Formula	Space group	System	Theory	Result
tetragonal titanium platinum bismuth antimonide (Ti₃Pt₄Bi₂Sb₂)	I4̄2m	temperature: 600 K	r²SCAN	phonon frequency at 50% of cumulative κ_lat (grain size 100 nm) 46 cm-1; phonon frequency at 90% of cumulative κ_lat (grain size 100 nm) 92 cm-1
orthorhombic calcium aluminum chromium oxide (Ca₂AlCrO₅)	Ima2	temperature: 300 K	r2SCAN+U	lattice component of thermal conductivity (κl) 5.0 W/mK; lattice thermal conductivity without isotope scattering 5.0 W/mK; lattice thermal conductivity κL for 100 nm grains 3.9 W/mK; phonon thermal diffusivity 1.9 mm²/s; CV 2.63 MJ/(m³ K); heat-capacity-weighted anharmonic phonon linewidth as a percentage of frequency 2.0
rhombohedral Mg₄Se₃S	R3m	-	r2SCAN+rVV10	nearest-neighbour Mg–S distance 2.45 angstrom; nearest-neighbour Mg–Se distance 2.55 angstrom
orthorhombic InSbS₃	Pnma	-	r²SCAN	CBM shift per unit temperature at 300 K excluding lattice expansion -0.33 meV/K; zero-point renormalization of the conduction band minimum at fixed lattice parameters -67 meV; fixed-lattice ΔE_CBM(300 K) -138 meV